Computed values

Boltzmann equation in r²SCAN+U gives chromium(III) fluoride in R-3c, #167 (remark: without scattering by spins) a lattice thermal conductivity anisotropy κ<sub>max</sub>/κ<sub>min</sub> at room temperature (r2SCAN+U, BTE) of 1.69, a r2SCAN+U BTE phonon thermal conductivity κ<sub>ph</sub> in the direction of poorest heat conduction at room temperature of 15.69 W/m-K and a directionally averaged κ<sub>L</sub> at room temperature (BTE, r2SCAN+U) of 19.27 W/m-K. Boltzmann equation in r²SCAN+U gives LaCr3(BO3)4 in R32 (remark: without scattering by spins) a lattice thermal conductivity anisotropy κ<sub>max</sub>/κ<sub>min</sub> at room temperature (r2SCAN+U, BTE) of 1.10, a r2SCAN+U BTE phonon thermal conductivity κ<sub>ph</sub> in the direction of poorest heat conduction at room temperature of 8.18 W/m-K and a mean phonon thermal conductivity κ<sub>ph</sub> at room temperature calculated using r2SCAN with a Hubbard U correction of 8.70 W/m-K.